- UCdO4 in R-3m, Ag on the Cd site (AgCd), site fraction 1/4: DFT (PBEsol) ΔE_sub 2.81 eV
- Rb2NaRuF6(110) in Fm-3m, 9.0 Å thick layer: HSE06 hybrid DFT magnetic moment 0.10 Bohr magnetons per atom
- HgZnSe2 in Pna21: r²SCAN+D4 average electron effective mass 0.05 mₑ
- FeCoSi in P-62m, neutral Fe vacancy (VFe), 27-atom supercell, referenced to the pure elements: AM05 (remark: doubtful: it includes the strain energy of another functional's geometry) formation energy 1.85 eV
- Rb2PtBr2I4 in I4/mmm, Se on the Br site (SeBr), site fraction 1/8: SevenNet-0 (machine-learned potential) ΔE_sub 1.21 eV
- VRuAg2(101) in P4/nmm, 8.6 Å thick layer: r²SCAN+SOC (remark: doubtful: it includes the strain energy of another functional's geometry) γ_surf 1.87 J m⁻²
- Na4InBr5(100) in I4/m, 9.6 Å thick layer: r²SCAN+D4 electron affinity 1.74 eV
- karrooite (MgTi2O5) in Cmcm, Ta on the Mg site (TaMg), site fraction 1/6: MS-B86bl (remark: doubtful: it includes the strain energy of another functional's geometry) ΔE_sub 2.21 eV